[r2SCAN's bands with HSE06's correction to the gap (without spin-orbit coupling)] zinc-blende SiC, temperature: 300, carriers: electrons, doping: 19: calculated electronic band gap of the bands employed = 2.22 eV